Calculated properties

Task: estimate the r²SCAN result for a pair made of an O substitutional on F and a La substitutional on Ca (OF–LaCa) in cubic CaF2 (remark: the host may rearrange around La_Ca–O_F(+2)).
Answer: transition level above valence band (+2/+1) 0.48 eV

Q: What does r2SCAN+rVV10 give for a (110) slab of C15H16AgN3O3S (P-1, No. 2) (terminated by 2 H (out of C2H5S) over a half layer of C, C2H3S (out of C2H5S) and C3H, from the bulk band edges)?
A: The electron affinity is 2.26 eV.

Task: estimate the r2SCAN+rVV10 with HSE06 band edges result for a Bi-on-Ac antisite (BiAc) in Ac2 Bi1 Rb3 S6 (C2/m, No. 12) (remark: further charges may be stable).
Answer: emission width at 300 K (hole capture at charge -4) 0.43 eV

Task: estimate the r²SCAN result for a (01-12) slab of Co1 Fe3 Si4 (R3, No. 146) (terminated by a half layer of Si over Si, FeSi and Fe and, on the other side, terminated by a half layer of Si over FeSi and Co).
Answer: mean surface energy 2.23 J/m² and mean tensile surface stress averaged over directions 1.6 N/m